Computed values

According to HSEsol, Co2Pd2Cu3 in Imm2 (+2% [100] uniaxial strain) has a magnetic moment of 0.71 μB per atom.